Computed values

According to HSE06-D3(BJ)//r2SCAN+rVV10, a neutral N atom on Si's site in clean Si(001)-(2×1) (2.36 nm² cell) (remark: r2SCAN+rVV10 missed its lab check; includes a rearrangement of the surface; its electronic state is in doubt) has a segregation energy from the ninth atomic layer to the top atomic layer (negative if favourable) of -2.29 eV, a segregation energy from the ninth atomic layer to the third atomic layer (between the dimer rows) (negative if favourable) of 0.18 eV, a segregation energy from the ninth atomic layer to the third atomic layer (under a dimer row) (negative if favourable) of -1.3 eV, a segregation energy from the ninth atomic layer to the fourth atomic layer (between the dimer rows) (negative if favourable) of 0.15 eV, a segregation energy from the ninth atomic layer to the fourth atomic layer (under a dimer row) (negative if favourable) of -1.38 eV and a segregation energy from the ninth atomic layer to the sixth atomic layer (negative if favourable) of 0.19 eV.
According to RPBE//rev-vdW-DF2, the reaction 15 Ni2Si(s) + Ni(iPr-dad)2(g) → Ni31Si12(s) + Si3N4(s) + 8 C(s) + 8 CH4(g) (iPr-dad: 1,4-diisopropyl-1,4-diazabutadiene) (remark: this method missed its lab check, putting depositions too far uphill) has an electronic reaction energy of -8.78 eV, a reaction free energy with each gas at 1 bar (200 °C) of -13.59 eV, a reaction free energy with each gas at 1 bar (300 °C) of -14.44 eV and a reaction free energy with each gas at 1 bar (400 °C) of -15.28 eV.
According to r2SCAN, an In atom (bonded to 5 O; to 4 O without the defect; 3.88 Å from the defect) at interstitial H (charge -1; as H on metal; nearest metals In at 1.8 Å, Zn at 1.9 Å, Zn at 1.9 Å, Zn at 2.3 Å and Ga at 3.2 Å) in amorphous In-Ga-Zn oxide (In:Ga:Zn = 2:1:1) (remark: not checked against measurements; a learned potential made the glass; usually not the lowest form at this charge; without the cell's charged background, about 0.2 eV higher per unit of positive charge; with the core hole its sign may differ) has an initial-state In 1s binding-energy shift (relative to its element's mean in the defect-free film) of -0.18 eV and an initial-state In 1s binding-energy shift (relative to the same atom without the defect) of -0.09 eV.
According to r2SCAN, O solute at the Σ9(221)[1-10] STGB in fcc Rh (one solute atom per 0.87 nm²) (remark: only its sign was checked against measurements; the host has moments that may be an artifact) has a Rice-Wang change in the work of separation per solute atom (negative if embrittling) (solute at its most stable site on either fracture surface) of -2.32 eV and a change in the work of separation per area (solute at its most stable site on either fracture surface) of -0.43 J/m².
At the r2SCAN+rVV10 on r2SCAN geometries level, one impact of a neutral 15 eV Ar atom on bare Si(100), with buckled dimers (p(2×2)) (incident along the normal, on a line that passes 1.79 Å from Si at the top and 0.84 Å from Si 1.4 Å below the top, slab at 0 K) (remark: not checked against measurements; one trajectory, not a mean; too near zero to tell its sign) shows a lasting energy change (of the relaxed slab and whatever left it, at rest, over the untouched slab and the free projectile) of -0.01 eV.
According to RPBE on r2SCAN+rVV10 geometries, one Ti atom on free-standing graphene with a single C vacancy (remark: the same calculation in r2SCAN+rVV10 missed its lab check) has a binding energy (at its deepest site, against the free atom, positive if bound) of 7.33 eV, an energy relative to the free atom (at the transition state for passing through) of -3.72 eV, an energy relative to an adatom on the pristine sheet (at its deepest site) of -6.20 eV and an energy relative to an adatom on the pristine sheet (at the transition state for passing through) of -2.59 eV.
According to ωB97X-D3(BJ), gaseous AuI⁻ (doublet, anion of: gold monoiodide) has a zero-point energy of 0.009 eV and a harmonic wavenumber of 149 cm-1.
According to r2SCAN+rVV10, the reaction [C5H7O2]* + Mo(MeCp)(CO)2(NO) → [C5H7O2]Mo(MeCp)(CO)(NO)* + CO (Mo(MeCp)(CO)2(NO) = dicarbonyl(methylcyclopentadienyl)(nitrosyl)molybdenum) at a full inhibitor layer of acetylacetone (enol) (bound by Hacac → C5H7O2* + ½ H2; 3.4 per nm²), less one molecule per cell, on TiN(100) (clean surface) (1.78 nm² cell) (remark: an unconfirmed saddle) has a reacting Mo-O distance at the transition state of 2.41 Å and a reacting Mo-C distance at the transition state of 2.57 Å.
At the optB88-vdW//rev-vdW-DF2 level, the reaction Mo((CH3)3CN)2(N(CH3)2)2(g) + 14 N2H4(g) → Mo(s) + HN(CH3)2(g) + CH3NCH2(g) + 8 HCN(g) + 22 NH3(g) (remark: this method missed its lab check, putting depositions too far uphill) shows an electronic reaction energy of -6.79 eV, a reaction free energy with each gas at 1 bar (200 °C) of -20.78 eV, a reaction free energy with each gas at 1 bar (300 °C) of -23.37 eV and a reaction free energy with each gas at 1 bar (400 °C) of -25.96 eV.
According to PBE0-D3(BJ)/SMD//B3LYP-D4, the aqueous cleavage of the In-O bond of In(OH)2(H2O)-OZn(OH)(H2O)2 (a cluster model of an oxide of In, Ga, Zn or Sn, such as IGZO or ITO) by HCl (3 further explicit waters, etchant at 1 mol/L, its parts already together, a path on which the metal first binds the new group) (remark: this method missed its lab check; the metal has fewer neighbors than in many solids, so may react far more easily than its film; the metal may hold too few waters; ωB97M-V's barriers on metals are below measured ones; forms with a further bridge, which can be much lower, were left out) has a Gibbs energy barrier at 25 °C (largest rise from the reactants or any minimum reached first) of 25.1 kJ/mol and a log10 of the Eyring rate per bond in s⁻¹ (25 °C, 1 mol/L of preassociated etchant) of 8.4.
According to r2SCAN on HSE06 geometries, a vacant gallium site adjacent to gallium-site magnesium in wurtzite gallium(III) nitride (charge -1, spin 3/2, about C1 symmetry, nucleus: Mg with 4 N at 2.01 to 2.06 Å, part of the defect, 2.01 Å from the atom with the most spin) (remark: the isotropic part lacks core polarization) has an isotropic ²⁵Mg hyperfine coupling a of 1.26 MHz and an axial ²⁵Mg hyperfine coupling b (A∥ = a + 2b) of -0.13 MHz.
According to PBE0-D3(BJ)//ωB97X-D3(BJ), the gas-phase ligand exchange Rh(acac)(cod) + Si2H6 → RhH(cod) + CH3C(O)CHC(CH3)OSiH2SiH3 (acac: acetylacetonate, cod: 1,5-cyclooctadiene) (remark: not checked against measurements) has a reaction enthalpy at 298 K of 146.8 kJ/mol.
According to rev-vdW-DF2, adsorbed CH2NH on Al/Ir-terminated IrAl(110) has a shortest bond from adsorbate C to surface Ir of 2.14 Å, a shortest bond from adsorbate N to surface Al of 1.92 Å, a shortest bond from adsorbate N to surface Ir of 2.18 Å, a C-H bond length within the adsorbate of 1.10 Å, a C-N bond length within the adsorbate of 1.47 Å and a N-H bond length within the adsorbate of 1.03 Å.
According to optB88-vdW//rev-vdW-DF2, the reaction SiCl* → Cl* + Si* on Si/Ti-terminated Ti5Si3(0001) (remark: the same calculation in rev-vdW-DF2 missed its lab check; the program warned about an electronic state; the barrier may be too low, as DFT didn't follow the whole path) has an activation barrier from the adsorbed reactant of 0.03 eV.
At the PBEsol on rescaled r2SCAN geometries level, a freestanding 1.77 nm (001) film of niobium arsenide [I41md] (12 atomic layers, unlike faces with the top one Nb-terminated, with 8.3 N atoms/nm² adsorbed in an ordered layer on the top face) shows a density of states at the Fermi level (per atom of the conductor) of 0.372 states/(eV atom).
According to harmonic transition-state theory on r2SCAN+rVV10//rev-vdW-DF2, the reaction Ru(CH3C(CH)C(CH2)CH3)* → Ru* + CH3C(CH)C(CH2)CH3* on Ru/Si-terminated CsCl-type RuSi(110) (remark: the same calculation in rev-vdW-DF2 missed its lab check on barriers; a much lower path may exist; an earlier saddle may be higher; only an estimate, as no saddle converged) has a log10 of the forward rate constant in s⁻¹ (200 °C) of -6.7, a log10 of the forward rate constant in s⁻¹ (300 °C) of -3.4, a log10 of the forward rate constant in s⁻¹ (400 °C) of -1.1 and a log10 of the backward rate constant in s⁻¹ (300 °C, per site at unit coverages) of 4.9.
According to ωB97M-V/SMD//B3LYP-D4, the third transition state in the aqueous cleavage of the Si-O bond of Si(OH)2-O in the ring Si(OH)2O(SiH2O)3 (a cluster model of SiO2) by acid hydrolysis with H3O⁺ (3 further explicit waters, etchant at 1 mol/L, associative path; at this point: Si-O breaks and H transfer) has a Si-O Wiberg bond order (bond to the leaving group) of 0.32, an intrinsic atomic orbital charge on the central Si of 1.90 e and an intrinsic atomic orbital charge on the leaving O of -0.84 e.
At the r2SCAN level, a near-interface Ga dangling bond backed by three N, SiO2 on GaN(1-100) (0.7 Å into the GaN from interface 1, total charge 0, reaction: Ga• + H2 → Ga-H + H) (remark: one path at one site in one model; the end was held apart, and is no minimum; not checked against measurements) shows an energy of the final state relative to the neutral dangling bond alone and H2 in the gas of 1.34 eV.
At the optB88-vdW//r2SCAN+rVV10 level, the reaction Si(nBu)(OH)3 → C4H11O3Si* + H* (by C-H scission; Si(nBu)(OH)3 = butyltrihydroxysilane) on clean Cu(111) (0.88 nm² cell) (remark: not checked against measurements) shows a reaction energy (from the separated reactants to the adsorbed products, with the surface annealed) of 0.07 eV.
According to PBEsol on HSE06 geometries, a vacant oxygen site adjacent to hafnium-site titanium in baddeleyite-type hafnia (charge -1, spin 1/2, on the O site with 3 Hf at a mean 2.08 Å, about C1 symmetry, nucleus: Hf with 6 O at 2.03 to 2.27 Å, 3.31 Å from the atom with the most spin) (remark: hardly checked against measurements for such a metal; the isotropic part lacks core polarization) has an isotropic ¹⁷⁷Hf hyperfine coupling a of -22.7 MHz and an axial ¹⁷⁷Hf hyperfine coupling b (A∥ = a + 2b) of -1.05 MHz.
According to HSE06, Ru on Mo's site in free-standing monolayer 2H-MoS2 (remark: a charge is only barely stable) has a most stable charge with Fermi level in mid gap of 0.00 e, a highest stable charge of 2 e and a lowest stable charge of -1 e.
At the r2SCAN level, an In atom (neighbours O at 2.17, 2.19, 2.19, 2.27, 2.29 and 2.33 Å; nearest metal Zn at 2.89 Å; 4.27 Å from the defect) at an O vacancy (charge +1; the missing O was bonded to 3 In; nearest metals In at 1.8 Å, In at 2.3 Å, In at 2.7 Å, In at 3.8 Å and In at 3.9 Å) in amorphous indium gallium zinc oxide with an atomic ratio of In:Ga:Zn = 4:1:1 (remark: a learned potential made the glass; it may ionize in a larger cell; this form is never the stable one in HSE06) shows a net s spin on the atom (in its PAW sphere) of 0.009 electrons, a net p spin on the atom (in its PAW sphere) of 0.001 electrons and a net d spin on the atom (in its PAW sphere) of 0.000 electrons.
According to r2SCAN+rVV10, Pt_5 cluster on the clean Ta-terminated θ-TaN(0001) surface (lowest form found, unreacted with the surface) (remark: this method missed its lab check; the program warned about an electronic state; the slab's magnetism may be an artefact) has a binding energy per atom against isolated adatoms (positive if bound) of 0.01 eV, an energy to detach one atom as an isolated adatom of 0.03 eV, an energy per atom relative to the bulk metal of -1.40 eV, a binding energy per atom against free atoms (positive if bound) of 7.51 eV and an energy to split into adsorbed clusters of 3 and 2 atoms of 0.21 eV.
At the HSEsol level, a zinc-on-gallium antisite adjacent to gallium-site silicon in IGZO [P2/m] (with its cations ordered, in its lowest form at each charge) (remark: not checked against measurements) shows a relaxation volume (charge +1, Fermi level at the valence band top) of 2.1 Å³ and a relaxation volume (charge +1, Fermi level at the conduction band bottom) of 5.7 Å³.
According to r2SCAN on r2SCAN+rVV10 geometries, a vacancy of O at the head-to-tail 90° domain wall on (101) in tetragonal PbTiO3 (charge +2, defect at (0.5, 0.5, 0) of the non-polar parent's cell, one defect per 89 Å² of wall) (remark: not checked against measurements; the periodic cell distorts the wall's potential step; uncorrected for its images' field, which can attract the wall) has a binding energy to the wall (positive if they attract) of 0.170 eV and a size of its energy difference between the two domains of 0.265 eV.
At the HSE06 level, oxygen-site selenium in monoclinic zirconium dioxide (in its lowest form at each charge) (remark: not checked against measurements) shows a relaxation volume (charge +2, Fermi level at the valence band top) of 12.1 Å³, a relaxation volume (charge +2, Fermi level at the conduction band bottom) of 10.9 Å³, a slope of the formation energy with tensile biaxial strain in the (001) plane (charge +2, Fermi level at the valence band top) of -168 meV/% and a slope of the formation energy with tensile strain under uniaxial stress along [100] (charge +2, Fermi level at the valence band top) of -83 meV/%.
According to PBEsol ΔSCF on r2SCAN+rVV10 geometries, a C atom (in CH3; bonded to 3 H, and to 3 Ru of the surface) of reacted HfCp2Me2 (split into C11H13Hf (on Ru) and CH3 (on Ru)) on bare Ru(0001) (coverage 0.99 per nm²) (remark: not checked against measurements; other products may be lower) has a core-level C 1s binding-energy shift (relative to C bonded to 3 H and Hf in gaseous HfCp2Me2, after adding the adsorbate-free surface's work function) of 0.98 eV.
According to LAK on r2SCAN geometries, an In atom (bonded to 6 O; 3.55 Å from the defect) at interstitial H (charge -1; as a hydroxyl; nearest metals In at 2.6 Å, In at 2.6 Å, In at 2.7 Å, Ga at 2.8 Å and In at 2.8 Å) in amorphous indium gallium zinc oxide with an atomic ratio of In:Ga:Zn = 2:2:1 (remark: such values missed their lab check, which had only other elements; a learned potential made the glass; it may ionize in a larger cell; metals trap two of the electrons, and in HSE06 such forms are almost never as stable as charge +1; the sign means little, as η is near 1) has a quadrupole coupling C_Q of ¹¹⁵In of -158 MHz.
According to transition-state theory on r2SCAN+rVV10, the reaction O-H* + MoCl5 → O-MoCl4* + HCl at a full inhibitor layer of 2,2,6,6-tetramethyl-3,5-heptanedione (enol) (bound by Hthd + OH* → C11H19O2* + H2O; 1.4 per nm²), less one molecule per cell, on amorphous SiO2 surface with an OH density of 4.1 nm⁻² (1.45 nm² cell, gas at 10 Pa) (remark: not checked against measurements; from a constrained structure, not a true saddle; one patch of a glass that a learned potential made; the products lie above the transition state; the slab has a lower form; with estimated vibrations) has a log10 of the net rate per site in s⁻¹, ignoring competing reactions (250 °C) of 4.1, a log10 of the net rate per site in s⁻¹, ignoring competing reactions (400 °C) of 3.9 and a log10 of the net rate per site in s⁻¹, ignoring competing reactions (550 °C) of 3.6.
At the ωB97M-V//ωB97X-D3(BJ) level, the gas-phase dissociation AlCl2(NHtBu)⁻ → AlCl(NHtBu)⁻ + Cl (remark: not checked against measurements) shows a dissociation energy at 0 K of 3.94 eV.
According to LDA, magnesium- and tantalum-codoped wurtzite AlN, with 25% and 12.5% of cation sites occupied, respectively ((0001) film at +1% biaxial strain, one quasi-random Al30Mg12Ta6N48 cell, uniform polarization reversal through the layered hexagonal structure) (remark: not checked against measurements) has a switching barrier of 125.8 meV per formula unit, an energy of the reversed state relative to the start, with the dopants left in place of -0.7 meV per formula unit and a spontaneous polarization (half the charge switched along c) of 115.5 μC/cm².
At the HSE06 on r2SCAN geometries level, a Ga atom (neighbours O at 1.86, 1.86, 1.88 and 1.92 Å; nearest metal Ga at 2.81 Å; 2.28 Å from the defect) at an O vacancy (charge +1; the missing O was bonded to 3 Ga; nearest metals Ga at 1.9 Å, Ga at 2.3 Å, Ga at 2.9 Å, Ga at 3.2 Å and Ga at 3.5 Å) in amorphous Ga2O3 (remark: a learned potential made the glass; this form is never the stable one in HSE06) shows a net s spin on the atom (in its PAW sphere) of 0.001 electrons, a net p spin on the atom (in its PAW sphere) of 0.002 electrons and a net d spin on the atom (in its PAW sphere) of 0.003 electrons.